Relaxed structures from a DFT study of interstitial Hf at the 90° Shockley partial in Si (Fd-3m)

They can include metastable forms and reference structures, such as a clean host or a free molecule. Learned potentials proposed many of the starting structures, and made any amorphous part.

The defect in the dipole's cell (HfSi576, charge +1, net moment 1 μB), relaxed in r2SCAN:
577
Lattice="18.8433 -18.9121 -0.0004 21.0148 18.9121 -0.0003 0 0 15.3992" pbc="T T T"
Si 16.458 -12.985 0.039
Si 23.086 -12.993 0.042
Si 18.674 -12.202 0.034
Si 25.257 -12.16 0.037
Si 11.927 -9.856 0.027
Si 7.478 -6.661 0.048
Si 9.707 -5.792 0.043
Si 30.712 5.784 0.045
Si 32.944 6.656 0.043
Si 26.256 9.053 0.003
Si 28.495 9.852 0.031
Si 15.152 12.193 0.024
Si 21.759 12.208 0.033
Si 17.336 12.993 0.03
Si 23.975 12.995 0.043
Si 21.018 -16.152 0.092
Si 16.563 -15.343 0.076
Si 9.699 -3.375 0.064
Si 5.075 -2.751 0.101
Si 31.739 -2.843 0.123
Si 35.358 2.782 0.095
Si 8.653 2.898 0.125
Si 30.711 3.364 0.061
Si 4.35 3.568 0.096
Si 23.878 15.354 0.083
Si 19.439 16.168 0.084
Si 37.968 -0.391 0.151
Si 2.503 0.405 0.177
Si 17.267 15.347 0.154
Si 4.756 -0.394 0.251
Si 35.717 0.429 0.27
Si 31.249 -0.573 0.485
Si 9.101 0.62 0.526
Si 11.367 0.631 1.422
Si 29.018 -0.615 1.501
Si 15.741 -0.395 1.695
Si 24.637 0.408 1.749
Si 26.411 -3.594 1.827
Si 13.147 -3.475 1.823
Si 19.884 -3.542 1.838
Si 28.623 -2.902 1.812
Si 15.445 -2.741 1.821
Si 22.115 -2.735 1.837
Si 22.385 -0.385 1.786
Si 18 0.398 1.766
Si 18.282 2.748 1.821
Si 24.961 2.751 1.841
Si 11.78 2.913 1.783
Si 27.262 3.483 1.85
Si 13.993 3.599 1.803
Si 20.518 3.551 1.837
Si 14.053 5.939 1.844
Si 15.292 -9.838 1.925
Si 21.943 -9.845 1.918
Si 28.517 -9.798 1.87
Si 17.523 -9.055 1.916
Si 24.138 -9.04 1.911
Si 30.728 -6.791 1.872
Si 17.553 -6.692 1.877
Si 24.152 -6.698 1.875
Si 13.083 -5.856 1.877
Si 19.783 -5.901 1.873
Si 26.356 -5.93 1.857
Si 20.63 5.911 1.87
Si 27.334 5.861 1.892
Si 16.257 6.712 1.862
Si 22.864 6.699 1.884
Si 9.688 6.798 1.862
Si 16.276 9.059 1.898
Si 22.9 9.061 1.918
Si 11.9 9.807 1.87
Si 25.132 9.843 1.932
Si 18.476 9.854 1.911
Si 17.705 -16.137 2.007
Si 19.903 -15.347 2.007
Si 13.091 -13.012 1.973
Si 19.79 -12.992 1.964
Si 15.319 -12.208 1.959
Si 21.987 -12.198 1.96
Si 10.813 -9.03 1.954
Si 10.827 -6.624 1.957
Si 32.902 -5.969 1.96
Si 6.323 -5.891 1.978
Si 32.836 -3.638 2.023
Si 6.252 -3.519 2.013
Si 8.472 -2.652 2.024
Si 34.964 -2.746 2.044
Si 31.953 2.665 2.019
Si 5.449 2.768 2.03
Si 34.174 3.53 2.011
Si 7.575 3.662 2.038
Si 7.51 5.992 1.967
Si 29.594 6.623 1.96
Si 29.609 9.028 1.957
Si 18.444 12.209 1.954
Si 25.111 12.213 1.964
Si 20.643 13.001 1.961
Si 20.545 15.355 2.008
Si 22.742 16.152 2.013
Si 1.428 -0.4 2.087
Si 39.036 0.416 2.074
Si 34.591 -0.403 2.176
Si 5.827 0.422 2.196
Si 32.307 0.324 2.345
Si 8.101 -0.313 2.384
Si 12.376 -0.304 3.418
Si 28.031 0.311 3.494
Si 25.738 -0.395 3.637
Si 14.667 0.407 3.594
Si 25.411 -2.739 3.743
Si 12.025 -2.647 3.739
Si 19.073 -0.397 3.7
Si 21.326 0.411 3.716
Si 14.997 2.752 3.721
Si 17.217 3.546 3.747
Si 10.777 3.759 3.734
Si 18.638 -9.839 3.845
Si 25.224 -9.824 3.84
Si 14.167 -9.048 3.846
Si 20.852 -9.047 3.838
Si 27.419 -9.049 3.797
Si 14.195 -6.667 3.807
Si 20.878 -6.689 3.801
Si 27.417 -6.729 3.784
Si 29.635 -6.049 3.784
Si 16.448 -5.901 3.797
Si 23.092 -5.886 3.795
Si 29.637 -3.746 3.754
Si 16.544 -3.538 3.754
Si 23.19 -3.53 3.76
Si 18.802 -2.748 3.758
Si 28.392 2.655 3.764
Si 21.605 2.762 3.761
Si 23.867 3.548 3.772
Si 17.321 5.905 3.785
Si 23.97 5.91 3.806
Si 10.781 6.064 3.775
Si 12.999 6.742 3.774
Si 19.537 6.701 3.798
Si 26.226 6.672 3.822
Si 12.999 9.062 3.796
Si 19.571 9.06 3.833
Si 15.194 9.84 3.831
Si 21.788 9.848 3.846
Si 21.022 -16.149 3.937
Si 16.567 -15.342 3.924
Si 16.462 -12.983 3.888
Si 23.088 -12.99 3.89
Si 18.677 -12.198 3.883
Si 25.26 -12.157 3.886
Si 11.929 -9.849 3.879
Si 7.478 -6.662 3.899
Si 9.707 -5.792 3.894
Si 9.698 -3.375 3.914
Si 5.077 -2.751 3.949
Si 35.37 2.768 3.936
Si 30.726 3.379 3.916
Si 4.353 3.57 3.943
Si 30.718 5.794 3.896
Si 32.947 6.665 3.894
Si 26.257 9.052 3.854
Si 28.496 9.85 3.883
Si 15.164 12.173 3.874
Si 21.76 12.207 3.88
Si 17.339 12.999 3.881
Si 23.975 12.994 3.892
Si 17.252 15.35 3.935
Si 23.881 15.354 3.93
Si 19.427 16.165 3.933
Si 31.763 -2.874 3.967
Si 37.969 -0.389 3.999
Si 2.513 0.407 4.011
Si 35.716 0.415 4.044
Si 8.652 2.897 3.975
Si 4.762 -0.393 4.092
Si 31.332 -0.595 4.37
Si 9.1 0.62 4.376
Si 29.08 -0.604 5.346
Si 11.365 0.63 5.273
Si 15.739 -0.394 5.545
Si 22.418 -0.384 5.631
Si 17.998 0.399 5.614
Si 24.687 0.403 5.594
Si 11.779 2.912 5.633
Si 28.517 -9.796 5.719
Si 30.73 -6.783 5.718
Si 17.556 -6.689 5.726
Si 24.16 -6.69 5.724
Si 13.083 -5.855 5.728
Si 19.788 -5.898 5.721
Si 26.365 -5.918 5.704
Si 26.424 -3.58 5.673
Si 13.146 -3.474 5.673
Si 19.892 -3.538 5.684
Si 28.639 -2.887 5.652
Si 15.443 -2.74 5.672
Si 22.126 -2.732 5.68
Si 18.282 2.749 5.669
Si 24.976 2.749 5.69
Si 27.279 3.474 5.702
Si 13.992 3.599 5.654
Si 20.519 3.552 5.687
Si 14.053 5.938 5.694
Si 20.63 5.911 5.72
Si 27.341 5.855 5.743
Si 16.257 6.711 5.717
Si 22.863 6.699 5.734
Si 9.688 6.8 5.711
Si 11.9 9.813 5.719
Si 17.718 -16.132 5.849
Si 13.098 -13.008 5.821
Si 19.796 -12.987 5.813
Si 15.325 -12.204 5.807
Si 21.992 -12.194 5.809
Si 15.296 -9.834 5.774
Si 21.948 -9.84 5.768
Si 17.527 -9.052 5.765
Si 10.814 -9.029 5.806
Si 24.143 -9.034 5.76
Si 10.827 -6.624 5.808
Si 32.91 -5.98 5.804
Si 6.322 -5.889 5.828
Si 34.187 3.534 5.846
Si 7.51 5.993 5.817
Si 29.599 6.619 5.815
Si 29.611 9.026 5.81
Si 16.278 9.057 5.754
Si 22.9 9.062 5.768
Si 25.132 9.843 5.782
Si 18.478 9.851 5.763
Si 18.448 12.205 5.794
Si 25.111 12.214 5.813
Si 20.647 12.999 5.81
Si 20.551 15.353 5.843
Si 19.913 -15.342 5.854
Si 32.855 -3.653 5.868
Si 6.25 -3.517 5.864
Si 34.983 -2.754 5.853
Si 8.47 -2.651 5.874
Si 1.457 -0.398 5.925
Si 39.082 0.424 5.892
Si 31.971 2.663 5.871
Si 5.447 2.768 5.88
Si 7.574 3.662 5.887
Si 22.747 16.151 5.86
Si 34.646 -0.407 5.973
Si 5.822 0.422 6.045
Si 8.098 -0.312 6.234
Si 32.385 0.333 6.212
Si 12.374 -0.304 7.268
Si 28.098 0.29 7.385
Si 14.665 0.407 7.444
Si 19.079 -0.397 7.544
Si 25.778 -0.393 7.498
Si 27.421 -9.044 7.646
Si 27.418 -6.723 7.633
Si 29.636 -6.038 7.63
Si 16.449 -5.901 7.646
Si 23.094 -5.883 7.643
Si 29.639 -3.732 7.602
Si 16.547 -3.538 7.602
Si 23.191 -3.527 7.606
Si 18.806 -2.748 7.604
Si 25.41 -2.731 7.585
Si 12.024 -2.647 7.59
Si 21.336 0.409 7.556
Si 28.406 2.643 7.621
Si 14.997 2.751 7.571
Si 21.608 2.76 7.608
Si 17.218 3.543 7.597
Si 23.871 3.545 7.618
Si 10.777 3.76 7.583
Si 17.323 5.901 7.635
Si 10.781 6.065 7.624
Si 12.999 6.744 7.624
Si 19.538 6.699 7.648
Si 12.999 9.065 7.644
Si 16.469 -12.976 7.736
Si 23.089 -12.989 7.741
Si 18.684 -12.194 7.732
Si 25.26 -12.155 7.736
Si 11.931 -9.851 7.729
Si 18.641 -9.836 7.694
Si 25.225 -9.821 7.69
Si 14.169 -9.049 7.696
Si 20.855 -9.044 7.687
Si 7.476 -6.659 7.748
Si 14.196 -6.668 7.656
Si 20.881 -6.686 7.65
Si 9.706 -5.79 7.744
Si 23.971 5.907 7.654
Si 26.227 6.669 7.67
Si 32.952 6.661 7.743
Si 19.573 9.057 7.683
Si 26.257 9.051 7.703
Si 15.194 9.845 7.687
Si 21.788 9.849 7.697
Si 28.495 9.855 7.731
Si 15.162 12.184 7.728
Si 21.761 12.208 7.731
Si 17.346 12.987 7.729
Si 23.976 12.996 7.743
Si 17.285 15.34 7.731
Si 21.021 -16.149 7.789
Si 16.586 -15.332 7.769
Si 9.697 -3.374 7.764
Si 31.768 -2.86 7.791
Si 5.076 -2.75 7.801
Si 38.053 -0.386 7.823
Si 35.843 0.451 7.765
Si 35.388 2.791 7.774
Si 8.652 2.898 7.825
Si 30.743 3.357 7.775
Si 4.352 3.571 7.794
Si 30.726 5.782 7.751
Si 23.88 15.355 7.781
Si 19.455 16.166 7.78
Si 4.76 -0.392 7.946
Si 2.511 0.408 7.866
Si 31.404 -0.582 8.205
Si 9.096 0.62 8.227
Si 11.363 0.63 9.123
Si 29.154 -0.574 9.288
Si 15.741 -0.395 9.392
Si 24.681 0.398 9.437
Si 26.412 -3.571 9.518
Si 13.147 -3.474 9.522
Si 19.893 -3.539 9.533
Si 28.622 -2.857 9.484
Si 15.445 -2.741 9.52
Si 22.127 -2.734 9.529
Si 22.414 -0.385 9.476
Si 18.001 0.398 9.459
Si 18.284 2.747 9.518
Si 24.973 2.745 9.538
Si 11.778 2.912 9.483
Si 27.276 3.47 9.548
Si 13.992 3.599 9.503
Si 20.52 3.551 9.534
Si 14.053 5.938 9.543
Si 15.295 -9.838 9.624
Si 21.947 -9.84 9.617
Si 28.517 -9.794 9.568
Si 17.526 -9.054 9.615
Si 24.142 -9.033 9.609
Si 30.726 -6.777 9.565
Si 17.556 -6.691 9.575
Si 24.159 -6.688 9.573
Si 13.083 -5.855 9.577
Si 19.787 -5.899 9.57
Si 26.364 -5.913 9.552
Si 20.631 5.91 9.569
Si 27.34 5.853 9.591
Si 16.258 6.707 9.565
Si 22.864 6.698 9.582
Si 9.689 6.801 9.56
Si 16.281 9.052 9.602
Si 22.9 9.061 9.617
Si 11.902 9.815 9.568
Si 25.132 9.844 9.631
Si 18.479 9.85 9.612
Si 18.452 12.205 9.647
Si 17.713 -16.132 9.704
Si 19.91 -15.344 9.707
Si 13.101 -13.017 9.669
Si 19.794 -12.989 9.664
Si 15.326 -12.209 9.657
Si 21.991 -12.195 9.66
Si 10.814 -9.029 9.655
Si 10.827 -6.624 9.657
Si 32.909 -5.971 9.669
Si 6.322 -5.89 9.678
Si 32.812 -3.63 9.72
Si 6.25 -3.517 9.715
Si 35.014 -2.803 9.659
Si 8.47 -2.651 9.725
Si 34.818 -0.285 9.691
Si 31.985 2.646 9.747
Si 5.446 2.769 9.731
Si 34.197 3.52 9.697
Si 7.574 3.662 9.738
Si 7.511 5.994 9.667
Si 29.596 6.627 9.655
Si 29.61 9.031 9.655
Si 25.111 12.214 9.663
Si 20.649 12.999 9.662
Si 20.55 15.353 9.703
Si 22.746 16.153 9.715
Si 1.451 -0.397 9.784
Si 39.073 0.426 9.763
Si 5.819 0.422 9.899
Si 8.095 -0.312 10.086
Si 32.444 0.306 10.078
Si 12.375 -0.305 11.117
Si 28.027 0.296 11.235
Si 14.668 0.407 11.292
Si 25.406 -2.739 11.447
Si 12.025 -2.647 11.439
Si 19.075 -0.398 11.391
Si 25.731 -0.396 11.361
Si 21.329 0.409 11.4
Si 14.998 2.751 11.419
Si 17.219 3.542 11.446
Si 10.777 3.76 11.433
Si 18.636 -9.843 11.545
Si 25.214 -9.832 11.54
Si 14.168 -9.051 11.545
Si 27.41 -9.062 11.496
Si 20.85 -9.05 11.538
Si 14.196 -6.669 11.506
Si 20.876 -6.691 11.5
Si 27.391 -6.746 11.484
Si 29.614 -6.09 11.487
Si 16.448 -5.902 11.495
Si 23.088 -5.888 11.494
Si 29.464 -3.796 11.453
Si 16.547 -3.539 11.451
Si 23.187 -3.532 11.459
Si 18.806 -2.749 11.453
Si 28.386 2.644 11.475
Si 21.606 2.76 11.456
Si 23.868 3.545 11.464
Si 17.323 5.9 11.486
Si 23.971 5.908 11.503
Si 10.78 6.065 11.474
Si 12.998 6.742 11.473
Si 19.538 6.7 11.498
Si 26.226 6.671 11.517
Si 12.998 9.063 11.493
Si 19.573 9.059 11.534
Si 15.195 9.833 11.533
Si 21.789 9.848 11.546
Si 21.017 -16.151 11.642
Si 16.573 -15.349 11.625
Si 16.46 -12.988 11.589
Si 23.084 -12.994 11.591
Si 18.676 -12.203 11.584
Si 25.256 -12.163 11.586
Si 11.93 -9.854 11.577
Si 7.477 -6.661 11.598
Si 9.707 -5.791 11.594
Si 9.698 -3.375 11.614
Si 35.369 2.773 11.639
Si 30.708 3.384 11.604
Si 4.349 3.567 11.645
Si 30.716 5.795 11.586
Si 32.949 6.657 11.589
Si 26.257 9.052 11.552
Si 28.495 9.852 11.581
Si 15.164 12.169 11.577
Si 21.761 12.208 11.582
Si 17.338 12.985 11.574
Si 23.976 12.996 11.593
Si 17.261 15.342 11.639
Si 23.88 15.355 11.634
Si 19.437 16.171 11.631
Si 31.554 -2.925 11.664
Si 5.076 -2.749 11.652
Hf 33.779 -1.543 11.704
Si 38.021 -0.387 11.694
Si 2.502 0.405 11.725
Si 8.652 2.898 11.675
Si 4.755 -0.392 11.8
Si 35.798 0.439 11.75
Si 31.125 -0.532 11.914
Si 9.098 0.62 12.077
Si 11.365 0.63 12.972
Si 28.973 -0.636 13.151
Si 15.742 -0.395 13.242
Si 22.387 -0.384 13.328
Si 18.002 0.397 13.309
Si 24.639 0.405 13.288
Si 11.779 2.912 13.332
Si 28.518 -9.792 13.419
Si 30.728 -6.778 13.424
Si 17.553 -6.694 13.425
Si 24.139 -6.709 13.426
Si 13.083 -5.856 13.426
Si 19.784 -5.901 13.42
Si 26.34 -5.946 13.411
Si 26.368 -3.615 13.39
Si 13.147 -3.475 13.372
Si 19.889 -3.542 13.383
Si 28.566 -2.915 13.397
Si 15.446 -2.741 13.37
Si 22.122 -2.735 13.38
Si 18.284 2.747 13.368
Si 24.961 2.748 13.389
Si 27.263 3.48 13.397
Si 13.993 3.598 13.352
Si 20.519 3.55 13.384
Si 14.054 5.938 13.393
Si 20.631 5.91 13.419
Si 27.335 5.858 13.44
Si 16.258 6.708 13.415
Si 22.864 6.698 13.431
Si 9.689 6.802 13.411
Si 11.905 9.815 13.418
Si 13.088 -13.024 13.521
Si 19.788 -12.994 13.515
Si 15.316 -12.215 13.508
Si 21.985 -12.202 13.51
Si 21.938 -9.851 13.468
Si 15.291 -9.842 13.474
Si 17.522 -9.057 13.465
Si 10.813 -9.031 13.503
Si 24.131 -9.048 13.461
Si 10.827 -6.626 13.506
Si 32.909 -5.955 13.49
Si 6.323 -5.89 13.528
Si 31.925 2.675 13.545
Si 7.511 5.994 13.517
Si 29.595 6.621 13.507
Si 29.61 9.026 13.506
Si 16.279 9.053 13.454
Si 22.9 9.061 13.467
Si 25.132 9.843 13.48
Si 18.476 9.855 13.462
Si 18.445 12.212 13.501
Si 25.111 12.214 13.513
Si 20.645 12.999 13.511
Si 17.706 -16.137 13.561
Si 19.904 -15.348 13.559
Si 32.813 -3.606 13.576
Si 6.251 -3.517 13.564
Si 35.043 -2.775 13.628
Si 8.471 -2.651 13.575
Si 1.437 -0.4 13.644
Si 39.05 0.419 13.631
Si 5.447 2.769 13.581
Si 34.161 3.509 13.554
Si 7.574 3.663 13.588
Si 20.542 15.353 13.551
Si 22.74 16.151 13.563
Si 5.819 0.422 13.75
Si 34.566 -0.219 13.776
Si 8.097 -0.312 13.936
Si 32.219 0.321 13.852
Si 12.378 -0.305 14.967
Si 27.949 0.31 15.077
Si 14.669 0.407 15.142
Si 19.07 -0.398 15.246
Si 25.682 -0.398 15.204
Si 27.416 -9.054 15.348
Si 27.409 -6.737 15.335
Si 29.628 -6.059 15.341
Si 16.447 -5.903 15.345
Si 23.083 -5.892 15.347
Si 29.626 -3.76 15.311
Si 16.545 -3.54 15.302
Si 23.172 -3.536 15.316
Si 18.804 -2.75 15.305
Si 25.385 -2.745 15.306
Si 12.026 -2.647 15.288
Si 21.32 0.41 15.259
Si 28.372 2.647 15.318
Si 14.998 2.751 15.27
Si 21.602 2.761 15.309
Si 17.219 3.542 15.296
Si 23.863 3.548 15.317
Si 10.778 3.76 15.283
Si 17.324 5.9 15.335
Si 10.781 6.066 15.324
Si 13 6.743 15.322
Si 19.538 6.7 15.347
Si 12.998 9.064 15.345
Si 18.634 -9.842 15.395
Si 25.22 -9.828 15.39
Si 14.166 -9.052 15.395
Si 20.848 -9.051 15.388
Si 14.194 -6.67 15.356
Si 20.871 -6.693 15.352
Si 23.969 5.91 15.354
Si 26.224 6.674 15.368
Si 19.572 9.06 15.383
Si 21.788 9.848 15.396
Si 15.19 9.851 15.376
